First-principles data

compound	space group	experimental value	method	magnetic moment [μ_B/atom]
cobalt metal (Co)	No. 225	saturation moment per atom = 1.7 μB (close-packed cubic)	r2SCAN-L	1.70
Mn6FeInO2	Fm-3m	-	HSE06	2.72